Calculated properties

When LaYGeSe (R3m) is calculated with MS1, the density of states within about 0.2 eV of the Fermi level is 0.212 states/eV per atom and the mean Fermi velocity is 3.860 10⁵ m/s. When the (010) surface of ZrTi2Nb6 (C2/m) (4.6 Å film) is calculated with DFT-HSE06, the computed band gap is 0.00 eV. When a (110) film of RuCuZn2 (about 8 Å thick, with Pd for the outermost Cu) is calculated with DFT-HSE06, the density of states within about 0.2 eV of the Fermi level is 0.537 states/eV per atom. We ran HSEsol on BaCuAs (#198) and found that its computed smallest direct gap is 1.723 eV. When Fe at the Co position (Fe_Co) in BaCo₂P₄ (#139) (1/8 substitution) is calculated with DFT-PBEsol, the density of states within about 0.4 eV of the Fermi level is 0.595 states/eV per atom. We ran DFT-HSE06 on a neutral Ti-on-Cr antisite in Cr2TiO4 (C2/c) (28-atom cell) and found that its computed widest gap near the Fermi level is 1.619 eV, its computed gap between filled and empty levels is 1.619 eV, its net spin moment of the cell is 2 μB and its largest spin moment on one atom is 3.173 μB. We ran DFT-HSE06 on a neutral Sc-on-Se antisite (Sc_Se) in ordered ScSe₀.₈S₀.₂ (#87) (30-atom simulation cell) and found that its density of states within about 0.4 eV of the Fermi level is 0.473 states/eV per atom. When Ta2Mn3Si (P63/mmc) is calculated with DFT-HSE06 (remark: doubtful: it includes the strain energy of another functional's geometry), the energy of formation is 0.15 eV per atom. When a (0001)-oriented surface of Y₂Pd₆B (#166) (slab thickness = 4.6 Å) is calculated with DFT-r2SCAN, the density of states within about 0.2 eV of the Fermi level is 0.323 states/eV per atom. When Ag at the Zn position (Ag_Zn) in CaZnO₂ (#152) (1/9 substitution) is calculated with SOGGA11 (remark: doubtful: it includes the strain energy of another functional's geometry), the substitution energy is 3.39 eV. We ran DFT (LDA) on Sn at the Al position (Sn_Al) (next to 6 Al and 6 Cu) in Ni₃Cu₃Al₂ (#156) (25% Sn substitution) and found that its density of states within about 0.4 eV of the Fermi level is 0.854 states/eV per atom, its spin polarisation near the Fermi level is -32.49 %, its net spin moment of the cell is 2.275 μB and its largest spin moment on one atom is 0.568 μB. When a neutral Te-site vacancy (V_Te) (site 2 of 4) in a sheet of ReTe₂ (36-atom simulation cell) is calculated with DFT (LDA) (remark: doubtful), the electron affinity is 4.19 eV. We ran DFT-PBEsol on a (112̄0)-oriented surface of La₂NiZnO₆ (#148) (slab thickness = 11.0 Å) and found that its ionization potential is 6.10 eV. When Pb substituting for In in AuAg3In (R3m) (1 in 7) is calculated with DFT-r2SCAN, the density of states within about 0.4 eV of the Fermi level is 0.285 states/eV per atom. When the (100) surface of Ag2SnSTe2 (Cmc21) (6.6 Å film) is calculated with DFT-HSE06, the computed band gap is 1.74 eV. We ran DFT-HSE06 on the (100) surface of Sr2SbBr (I41/amd) (9.7 Å film) and found that its computed smallest direct gap is 1.699 eV. We ran DFT-HSE06 on the (001) surface of NbPtGe (Pnma) (15.0 Å film) and found that its density of states within about 0.2 eV of the Fermi level is 0.415 states/eV per atom. When ordered InP₀.₅Sb₀.₅ (#8) is calculated with PET-OMat-S (machine-learned potential), the bulk modulus is 45 GPa. We ran DFT-HSE06 on a neutral Cu interstitial in Ta4CuTe4Se4 (I-4m2) (26-atom cell) and found that its density of states within about 0.4 eV of the Fermi level is 0.399 states/eV per atom. We ran rVV10 on a nanosheet of InS (#166) (3-layer slab) and found that its mean electron mass is 0.19 electron masses. We ran DFT-HSE06 on Mo substituting for Sn in IrSn (P-3m1) (1 in 18) and found that its density of states within about 0.4 eV of the Fermi level is 0.328 states/eV per atom. We ran DFT-r2SCAN on a neutral Mg-site vacancy (V_Mg) (site 1 of 3) in Mg₃CdZn₂Se₆ (#8) (36-atom simulation cell) and found that its mean outward shift of the defect site's first shell of neighbours is -0.059 Å and its largest shift of a host atom is 0.091 Å. We ran HISS on MnPd₄Cu₄ (#139) and found that its density of states within about 0.2 eV of the Fermi level is 0.229 states/eV per atom, its spin polarisation near the Fermi level is -7.33 % and its largest spin moment on one atom is 4.364 μB. We ran AM05 on the (110) surface of Zr5Rh4Cu (P4/mmm) (4.6 Å film) and found that its density of states within about 0.2 eV of the Fermi level is 0.868 states/eV per atom. When Au at the Ru position (Au_Ru) (4-fold site) in MgRu₆As₄ (#187) (1/18 substitution) is calculated with DFT-HSE06, the substitution energy is 0.80 eV. We ran DFT-PBEsol on a neutral O-site vacancy (V_O) (site 3 of 3) in Mg₅ZnO₆ (#164) (48-atom simulation cell) and found that its computed widest gap near the Fermi level is 2.038 eV and its computed gap between filled and empty levels is 2.038 eV. We ran DFT (LDA) on a (110)-oriented surface of FeCoNi₃ (#107) (slab thickness = 5.2 Å) and found that its net moment is 1.32 μB per atom. When a (101̄0)-oriented surface of TiPdAl (#194) (slab thickness = 3.8 Å) is calculated with DFT-HSE06, the computed band gap is 0.00 eV. We ran DFT-PBEsol on ordered Cd₀.₈Hg₀.₂Te (#119) and found that its energy of formation is -0.33 eV per atom. When Ge8SnSi (Cm) is calculated with GFN1-xTB (tight binding), the longitudinal speed of sound in a polycrystal is 4.822 km/s, the transverse speed of sound in a polycrystal is 2.580 km/s and the elastic Debye temperature is 294.4 K. When a (001)-oriented surface of YRuO₄ (#14) (slab thickness = 10.8 Å) is calculated with DFT-HSE06, the computed band gap is 0.00 eV. When the (110) surface of RuRh4Al5 (P4/mmm) (8.4 Å film) is calculated with DFT-PBEsol, the surface energy is 2.31 J/m².